First-principles data

formula	case	method	remark	defect-induced Ti 2p core-level binding energy shift (initial-state approximation, single atom at 2.1 Å from the defect centre, 3rd highest in value of 3 groups there) [eV]	initial-state Ti 2p shift from the defect for the 2nd highest-valued of 3 atom sorts at 2.1 Å from the defect's centre, averaged over 2 atoms [eV]	initial-state Ti 2p BE shift due to the defect for the atom with the highest of 3 distinct values 2.1 Å from its center [eV]	defect-induced initial-state Ti 2p core-level shift for one atom 2.2 Å from the defect center [eV]	defect-induced initial-state O 1s binding-energy shift for one atom 2.8 Å from the defect center (lower-valued of 2 site types at that distance) [eV]	defect-induced O 1s XPS binding energy shift in the initial-state approximation for the one atom of the higher-valued of 2 types located 2.8 Å from the center of the defect [eV]
monoclinic ZrO2(010) between TiN(001) electrodes with 5.5 more O per nm²	C on N's site (in the electrode's outer plane; nearest its centre are C at 0.0 Å, Ti at 2.1 Å and Ti at 2.1 Å) in a stack	PBEsol on r2SCAN geometries	atoms' shifts narrowly missed their lab check; one small model of the interface	-0.35	-0.24	-0.12	-0.19	-0.11	-0.05